Formula & Symmetry & Method & Bare plasma frequency ω$_{pl}$ [eV] & rms band velocity at the Fermi level [×10⁵ m/s] & Resistivity–mean free path product (ρλ) [×10⁻¹⁶ Ω m²] & min. plasma freq. [eV] & Maximum plasma frequency [eV] & ρ$_{0λ}$ along the best axis [×10⁻¹⁶ Ω m²] \\
\hline
Ca$_{3}$MnN$_{4}$ & Pnma, orthorhombic & DFT-r2SCAN & 0.79 & 1.13 & 97.4 & 0.73 & 0.85 & 92.6 \\